Task: estimate the HSE06 result for ScNiO3 [Pnma] (spins alternating (110) planes).
Answer: calculated minimum vertical band gap 2.377 eV and maximum site-projected spin moment 0.817 μ_B